Simulation summary

## Ti₂₈Mg₂₃Cu₂₁N₂₈ glass
DFT-r2SCAN results
remark: a learned potential made the glass
average coordination number: 10.067
mean bond distance: 2.628 Å

## Bi₇O₁₈Ta₃ (P1), Oᵢ
r2SCAN with HSE06 band edges results
remark: further charges may be stable
E_ZPL (electron capture, initial charge -1): 2.78 eV
relaxation energy E_rel (electron capture, initial charge -1): 1.24 eV
average phonon energy ⟨ħω⟩ for electron trapping at a defect of charge -1: 54 meV
Huang–Rhys factor S (lower bound, electron capture, q = -1): 23.0
classical ΔE_b for nonradiative electron capture at charge -1: 0.48 eV
emission maximum assuming radiative electron capture by a center of charge -1: 1.54 eV

## As₂Ge₃Te₆ (R3m)
r2SCAN with spin–orbit coupling results
remark: The undoped crystal's own electrons and holes change the coefficient by 10 μV/K or more up to 10²⁰ per cm³ at 300 K, up to 10²⁰ at 600 K and up to 10²⁰ at 900 K, and the second set's often at heavier doping and lower temperature too. Those values hang on the overlap, and on giving electrons and holes the same relaxation time. r2SCAN can close a real gap. HSE06 gives these bands no gap
intrinsic thermopower at 300 K with a scattering rate proportional to the density of states: 19 uV/K

## Cl as an interstitial at the interface of WSi2(110) on Si(111), 1.95×10¹⁴ per cm²
DFT-HSE06 results
remark: another sort of site lies lower; the contact is strongly strained; a lone dopant may differ; an idealized interface; the same calculation in r2SCAN failed its lab check
interstitial site energy in the bulk-like region of Si, referenced to the main interfacial site: 2.16 eV
E(Si site, 2nd atomic layer of Si) − E(main interface site): -0.63 eV
energy at an interstitial site in the interface with respect to the main interfacial site: 0.00 eV
relative energy of an interstitial in the bulk of WSi₂ (main interface site as zero): 9.44 eV

## ScHfAu (C2/m), 197Au Mössbauer spectrum
DFT-r2SCAN results
gold quadrupole splitting Δ: 0.86 mm/s
principal component of the electric field gradient at the gold site: 7.16 ×10²¹ V/m²
Au quadrupolar asymmetry parameter η_Q: 0.94

## AgBa₄I₂Sb (P2/m)
r2SCAN+rVV10 results
net spin moment: 0.00 μB/atom

## 4H-SZn, hole carriers
HSE06 with spin–orbit coupling results
S at carrier concentration 1e+18 cm⁻³ and T = 900 K: 719 uV/K
S at carrier concentration 1e+19 cm⁻³ and T = 900 K: 521 uV/K
S at carrier concentration 1e+20 cm⁻³ and T = 900 K: 325 uV/K
S at carrier concentration 1e+21 cm⁻³ and T = 900 K: 146 uV/K

## GaO₆TiV₂ (R3)
r2SCAN with spin–orbit coupling results
MAE per unit volume: -0.25 MJ/m³
E_MAE: -0.080 meV per magnetic atom

## Sr2CoOsO6 (P-1)
r2SCAN+U results
principal component of the electric field gradient at the osmium site: -21.4 ×10²¹ V/m²
Os quadrupolar asymmetry parameter η_Q: 0.35
absolute value of the nuclear quadrupole coupling constant of osmium: 445 MHz
highest-frequency Os NQR line: 227 MHz

## CoCr₄FeS₈ (F4̄3m)
DFT-r2SCAN results
computed energy gap: 0.28 eV

## Pd2As (Cmc21)
HSE06 with spin–orbit coupling results
Seebeck coefficient S of the undoped material at 300 K: -5 uV/K

## ZnCr₁.₅Fe₀.₅O₄ (Fd3̄m), statistically disordered mixed crystal
r2SCAN+U results
enthalpy of mixing: 0.5 meV per atom
enthalpic interaction parameter: 0.010 eV per shared site
net spin magnetic moment per atom: 0.00 μB/atom
volume expansion relative to Vegard's rule: 0.0 %